Calculated properties

Formula	Symmetry	experiment	Theory	Result
Hf3Co4Si4	Immm, no. 71	-	r2SCAN meta-GGA	crystal density 9.73 g/cm³; ΔE vs. competing phases 14 meV/atom; cohesive energy Ec 5.89 eV/atom; Fermi-level density of states 0.44 per eV per atom
SrCaSn	Pnma, no. 62	-	r2SCAN+rVV10	crystal density 3.95 g/cm³; ΔE vs. competing phases -36 meV/atom; cohesive energy Ec 3.35 eV/atom
PaCl5	C2/c	density 3.74 g/cm³ (monoclinic)	rev-vdW-DF2	crystal density 3.76 g/cm³; ΔE vs. competing phases -194 meV/atom
CrVO4-type InPO4	Cmcm	density 4.9 g/cm³	r2SCAN+rVV10	crystal density 4.85 g/cm³; ΔE vs. competing phases -69 meV/atom; cohesive energy Ec 5.23 eV/atom
Cs4NbO4	I-4	-	rev-vdW-DF2	crystal density 3.80 g/cm³; ΔE vs. competing phases 84 meV/atom; Fermi-level density of states 0.27 per eV per atom
Sr2MnSi2O7	P-42_1m, no. 113	-	r2SCAN+U	crystal density 3.87 g/cm³; ΔE vs. competing phases -16 meV/atom
Ag2InAlSe4	I-4, no. 82	-	r2SCAN meta-GGA	crystal density 5.31 g/cm³; ΔE vs. competing phases 1 meV/atom; cohesive energy Ec 3.37 eV/atom
TaSe5	Cmcm	-	r2SCAN+D4	crystal density 6.34 g/cm³; ΔE vs. competing phases 71 meV/atom; Fermi-level density of states 0.24 per eV per atom
BaPd2In3	P6/mmm	-	r2SCAN meta-GGA	crystal density 8.02 g/cm³; ΔE vs. competing phases 47 meV/atom; cohesive energy Ec 3.51 eV/atom; Fermi-level density of states 0.58 per eV per atom
Hf3N4	Cmcm	Hf3N4 (cubic (c-Hf3N4), I-43d): density 13.06 g/cm³	r2SCAN meta-GGA	crystal density 11.82 g/cm³; cohesive energy Ec 7.32 eV/atom
RbCu4Se3	P4/mmm	-	r2SCAN+rVV10	crystal density 6.09 g/cm³; ΔE vs. competing phases 13 meV/atom; cohesive energy Ec 3.63 eV/atom; Fermi-level density of states 0.37 per eV per atom
4H-ZnS	P6_3mc, no. 186	ZnS (zinc blende, F-43m): cohesive energy 609 kJ/mol; ZnS (α, P63mc): density 3.98 g/cm³ (300 K)	r2SCAN meta-GGA	crystal density 4.13 g/cm³; ΔE vs. competing phases -598 meV/atom; cohesive energy Ec 3.19 eV/atom
ZnTiN2	P3m1, no. 156	-	r2SCAN meta-GGA	crystal density 5.54 g/cm³; ΔE vs. competing phases 44 meV/atom; cohesive energy Ec 4.95 eV/atom
ThAu2Si2	I4/mmm, no. 139	-	r2SCAN meta-GGA	crystal density 11.83 g/cm³; ΔE vs. competing phases 2 meV/atom; cohesive energy Ec 5.00 eV/atom; Fermi-level density of states 0.30 per eV per atom
scheelite-type AgTcO4	-	-	r2SCAN meta-GGA	crystal density 5.52 g/cm³; ΔE vs. competing phases -155 meV/atom; cohesive energy Ec 4.63 eV/atom
KCuZrTe3	Pnma, no. 62	-	r2SCAN meta-GGA	crystal density 5.32 g/cm³; ΔE vs. competing phases -36 meV/atom; cohesive energy Ec 3.83 eV/atom